According to HSE, a (111) film of Sr1 Tl3 (~8 Å thick, outermost Sr replaced by Ca) has a theoretical band gap of 0.00 eV.
At the DSH level, wulfenite (lead(II) molybdate) (I41/a) shows a theoretical band gap of 4.35 eV.